Calculated properties

According to r2SCAN meta-GGA, an In atom (with a share of the trapped electrons; neighbours O at 2.20, 2.23 and 2.25 Å; nearest metal Zn at 2.69 Å; 4.03 Å from the defect) at interstitial H (charge -1; as a hydroxyl; nearest metals Zn at 2.5 Å, Ga at 2.8 Å, In at 2.9 Å, Zn at 3.0 Å and Ga at 3.1 Å) in a-InGaZnO4 cooled at a rate of 270 × 10¹² K/s (remark: not checked against measurements; a learned potential made the glass; metals trap two of the electrons, and in HSE06 such forms are almost never as stable as charge +1; includes a lasting rearrangement of the glass; without the cell's charged background, about 0.2 eV higher per unit of positive charge; with the core hole its sign may differ) has an initial-state In 1s core-level binding energy shift relative to the In average in the defect-free film of 0.26 eV and an In 1s binding energy shift in the initial-state approximation, relative to the same atom without the defect of 0.31 eV.